Calculated properties

When PtNi (Pmmn) (-1% uniaxial strain along [001]) is calculated with EAM (force field), the energy difference ΔE with respect to the unstrained lattice is 0.440 meV per atom and the stress along the uniaxial loading direction (positive for tension) is -1.140 GPa.

We ran DFT (LDA) on CaPdPO6 (P312) ((0001) in-plane biaxial strain of -3.6%) and found that its energy difference ΔE with respect to the unstrained lattice is 33.73 meV per atom and its mean in-plane normal stress in the tension-positive convention is -13.91 GPa.

We ran WC on Nb2MoO8 (Cmm2) (-2.4% strain applied along the [010] axis) and found that its energy difference ΔE with respect to the unstrained lattice is 7.713 meV per atom and its stress along the uniaxial loading direction (positive for tension) is -7.229 GPa.

We ran DFT (PBEsol) on TiAu2 (I4/mmm) (+1.5% biaxial strain in the (110) plane) (remark: doubtful) and found that its energy difference ΔE with respect to the unstrained lattice is 7.696 meV per atom.

When HgZnSSe (R3m) ((0001) in-plane biaxial strain of +3%) is calculated with DFT (PBEsol), the energy difference ΔE with respect to the unstrained lattice is 11.54 meV per atom and the mean in-plane normal stress in the tension-positive convention is 2.606 GPa.

We ran hybrid DFT (HSE06) on Mo3Te4 (R-3) ((11-20) in-plane biaxial strain of +1.6%) and found that its energy difference ΔE with respect to the unstrained lattice is 0.713 meV per atom and its mean in-plane normal stress in the tension-positive convention is 0.550 GPa.

When Hg3Be2S5 (R3m) (-3% strain along [0001], no Poisson relaxation) is calculated with PET-OMat-S (machine-learned potential), the energy difference ΔE with respect to the unstrained lattice is 9.050 meV per atom and the stress along the uniaxial loading direction (positive for tension) is -4.558 GPa.

We ran MACE-MPA-0 (machine-learned potential) on Eu2Zn7Al (P-4m2) (-1% strain applied along the [110] axis) and found that its energy difference ΔE with respect to the unstrained lattice is 0.330 meV per atom and its stress along the uniaxial loading direction (positive for tension) is -0.532 GPa.

We ran DFT (r2SCAN) on cubic CsPbCl3 (Pm-3m) (-1% biaxial strain in the (001) plane) and found that its energy difference ΔE with respect to the unstrained lattice is 1.826 meV per atom and its mean in-plane normal stress in the tension-positive convention is -0.686 GPa.

When YRu3Si2 (P6/mmm) (-1% biaxial strain in the (10-10) plane) is calculated with PET-MAD-S 1.6 (machine-learned potential), the energy difference ΔE with respect to the unstrained lattice is 3.361 meV per atom and the mean in-plane normal stress in the tension-positive convention is -3.436 GPa.

We ran SevenNet-l3i5+D3(BJ) (machine-learned potential) on C10H14MgN4O8 (P-1) (+1.5% biaxial strain in the (001) plane) and found that its energy difference ΔE with respect to the unstrained lattice is 0.346 meV per atom and its mean in-plane normal stress in the tension-positive convention is 0.407 GPa.

When Zn3SeTe2 (C222) ((001) in-plane biaxial strain of +1.5%) is calculated with MACE-MPA-0 (machine-learned potential), the energy difference ΔE with respect to the unstrained lattice is 2.402 meV per atom and the mean in-plane normal stress in the tension-positive convention is 1.018 GPa.